Calculated properties

* CNTi₂ (space group I4₁/amd, No. 141), vacancy-mediated migration of Os, ordered alloy, substitutional on the Ti site, paired with a Ti vacancy: RPBE on r²SCAN geometries (remark: not checked against measurements; activation energies built on it missed their lab check) migration barrier (along [100]) 3.92 eV, upper bound on the migration barrier (in all three dimensions) 4.10 eV, top of the highest hop in which the guest moves (above the lowest guest-vacancy pair) 3.62 eV
* CMo (space group P6̄m2, No. 187), vacancy-mediated migration of W, on the Mo sublattice, in a pair with one Mo vacancy: optB86b-vdW on r²SCAN geometries (remark: not checked against measurements; activation energies built on it missed their lab check) migration barrier (within the (001) plane) 3.43 eV, upper bound on the migration barrier (in all three dimensions) 3.49 eV, top of the highest hop in which the guest moves (above the lowest guest-vacancy pair) 3.43 eV
* AlOs (space group Pm3̄m, No. 221), vacancy-mediated migration of Ir, on the Al sublattice, in a pair with one Al vacancy: PBEsol on r²SCAN geometries (remark: not checked against measurements; an upper bound; activation energies built on it missed their lab check) migration barrier (in all three dimensions) 4.72 eV, top of the highest hop in which the guest moves (above the lowest guest-vacancy pair) 2.54 eV
* Ta4N5 (space group I4/m), Sb migration by the interstitial mechanism: PBEsol on r²SCAN geometries (remark: not checked against measurements; a lower, disordered structure isn't counted; a lower resting form isn't counted; a lower path may be missing) migration barrier (along [001]) 4.39 eV, upper bound on the migration barrier (in all three dimensions) 4.90 eV, solution energy at the highest saddle (against bulk Sb) 10.99 eV, migration barrier as a true interstitial, never resting on a host atom's site 4.21 eV
* diffusion of the interstitial H in bulk tetragonal MoSi2: RPBE (remark: the same calculation in r2SCAN missed its lab check) migration barrier 0.36 eV
* B₂Ta (space group P6/mmm, No. 191), vacancy-mediated migration of Ni, on the Ta sublattice, in a pair with one Ta vacancy: DFT-r2SCAN (remark: not checked against measurements; the ideal crystal is unstable in this method; activation energies built on it missed their lab check) migration barrier (within the (001) plane) 4.91 eV, upper bound on the migration barrier (in all three dimensions) 7.69 eV, top of the highest hop in which the guest moves (above the lowest guest-vacancy pair) 4.91 eV
* Al₃Ru₂ (space group I4/mmm, No. 139), vacancy-mediated migration of Ni, on the Al sublattice, in a pair with one Al vacancy: DFT-r2SCAN (remark: not checked against measurements; an upper bound; activation energies built on it missed their lab check) migration barrier (within the (001) plane) 0.97 eV, upper bound on the migration barrier (in all three dimensions) 2.55 eV, top of the highest hop in which the guest moves (above the lowest guest-vacancy pair) 0.49 eV
* diffusion of the interstitial F along the Σ9 (221)[1-10] symmetric tilt grain boundary in CsCl-type RuAl: DFT-PBEsol (remark: not checked against measurements) migration barrier (along [1-10]) 2.21 eV, migration barrier (along [11-4]) 2.21 eV, migration barrier in the easiest direction minus the bulk's 2.09 eV, migration barrier in the easiest direction minus the bulk's, plus the segregation energy -0.51 eV
* TaN (space group P-62m), Si migration by the interstitial mechanism: PBEsol on r²SCAN geometries (remark: not checked against measurements; a lower path may be missing) migration barrier (along [001]) 3.11 eV, upper bound on the migration barrier (in all three dimensions) 3.44 eV, migration barrier as a true interstitial, never resting on a host atom's site 0.83 eV
* diffusion of the pair of substitutional S and a vacancy on Al sites in bulk CsCl-type NiAl: DFT-r2SCAN (remark: not checked against measurements; the defect's lowest form includes an antisite, and might come apart) migration barrier 2.32 eV
* diffusion of the pair of substitutional Mn and a vacancy on Si sites in bulk MnP-type NiSi: DFT-r2SCAN (remark: not checked against measurements) migration barrier 1.29 eV
* diffusion of the pair of substitutional Cu and a vacancy on Al sites along the Σ5 (210)[001] symmetric tilt grain boundary in L12 Al3Sc: RPBE (remark: not checked against measurements) migration barrier (along [001]) 0.73 eV, migration barrier (along [1-20]) 1.27 eV, migration barrier in the easiest direction minus the bulk's -0.27 eV, migration barrier in the easiest direction minus the bulk's, plus the segregation energy -1.57 eV
* diffusion of the pair of substitutional S and a vacancy on Cu sites along the Σ5 (310)[001] symmetric tilt grain boundary in θ-CuAl2: DFT-r2SCAN (remark: not checked against measurements; the defect's lowest form includes an antisite, and might come apart; a lower path may exist) migration barrier (along [001]) 1.46 eV
* Si₂Ti (space group Cmcm, No. 63), vacancy-mediated migration of Os, substituting for Ti, with an Ti vacancy partner, cell setting a < c < b: DFT-r2SCAN (remark: not checked against measurements; an upper bound; activation energies built on it missed their lab check) migration barrier (along [100]) 4.33 eV, upper bound on the migration barrier (within the (010) plane) 4.92 eV, upper bound on the migration barrier (in all three dimensions) 6.41 eV, top of the highest hop in which the guest moves (above the lowest guest-vacancy pair) 3.81 eV
* TiSi (space group Pnma), Cd migration by the interstitial mechanism, axes b < c < a: PBEsol on r²SCAN geometries (remark: not checked against measurements) migration barrier (in all three dimensions) 2.31 eV, solution energy at the highest saddle (against bulk Cd) 7.90 eV, energy of the true interstitial above the lowest form, where it takes a host atom's site 0.98 eV, migration barrier as a true interstitial, never resting on a host atom's site 1.37 eV
* Ag (space group Fm3̄m, No. 225), vacancy-mediated migration of Ti, on the Ag sublattice, in a pair with one Ag vacancy: optB86b-vdW on r²SCAN geometries (remark: not checked against measurements) migration barrier (in all three dimensions) 0.89 eV, top of the highest hop in which the guest moves (above the lowest guest-vacancy pair) 0.89 eV, solute-vacancy binding energy (positive if they attract) 0.00 eV